r2SCAN run on Gd3 Nb1 O7 [No. 2] finished: B/G = 1.98, v_l = 6.01 km/s, shear wave velocity = 3.30 km/s, mean acoustic wave velocity = 3.68 km/s, T_D = 457 K, lower limit of lattice thermal conductivity = 1.2 W/m·K